{"compound": "single Co adatom on the Cu_0.75Ga_0.25 top layer of Cu(111)", "method": "r2SCAN+rVV10", "remark": "this method missed its lab check on metal adatoms; the added element's arrangement is assumed", "adatom adsorption energy, E_ads = E(slab+atom) − E(slab) − E(atom) [eV]": -3.050}
{"compound": "calcium-doped Hf₀.₇₅Zr₀.₂₅O₂, monoclinic P21/c polymorph, 6.25% cation-site substitution, 3.12% of O sites vacant as compensation", "system": "stress-free, one quasi-random Hf23Zr7Ca2O62 cell", "method": "r2SCAN+rVV10", "remark": "not checked against measurements", "theoretical bandgap (counting any defect levels) [eV]": 4.15}